When C on Si's site next to Ga on Si's site in α-quartz SiO2 in P3221 (charge 0, spin 1/2, about C1 symmetry, nucleus: C with 3 O at 1.23 to 1.31 Å, part of the defect, 2.56 Å from the atom with the most spin) is calculated with PBEsol on HSE06 geometries, the ¹³C isotropic hyperfine parameter a_iso is -0.20 MHz, the dipolar part of the ¹³C hyperfine interaction, (A∥ − A_iso)/2 is 0.84 MHz and the Voronoi spin population of the atom is -0.001 electrons.

We ran PBE0-D3(BJ) on the gas-phase reaction ZnHPh → ZnH + Ph (remark: not checked against measurements) and found that its bond-breaking enthalpy at 298 K is 330.2 kJ/mol and its molar reaction entropy Δ_rS_m at 298 K and 1 bar is 155 J/(mol K).

We ran PBEsol + Landauer transport on the hcp Ru(0001) / 3.5 N atoms per nm² / hcp Ru(0001) junction (listed from the bottom up, close-packed rows parallel) (remark: the same calculation in r2SCAN missed its lab check on sharp joins of pure metals; an idealized interface) and found that its AR is 0.473 fΩ m², its mean reflection coefficient for electrons is 44.4 % and its areal Landauer conductance is 0.9394 ×10¹⁵ S/m².

We ran r2SCAN on an O atom (bonded to 2 In and 2 Zn; to 1 In, 1 Ga and 2 Zn without the defect; 3.48 Å from the defect) at interstitial H (charge -1; as a hydroxyl; nearest metals In at 2.6 Å, In at 2.6 Å, Ga at 2.7 Å, Zn at 2.8 Å and In at 3.1 Å) in amorphous InGaZnO_x (In/Ga/Zn molar ratio 3/1/2) (remark: not checked against measurements; a learned potential made the glass; it may ionize in a larger cell; metals trap two of the electrons, and in HSE06 such forms are almost never as stable as charge +1; without the cell's charged background, about 0.2 eV higher per unit of positive charge; with the core hole its sign may differ) and found that its O 1s binding energy shift without final-state effects, relative to the O average in the defect-free film is -0.37 eV and its change in the atom's initial-state O 1s binding energy on introducing the defect is -0.26 eV.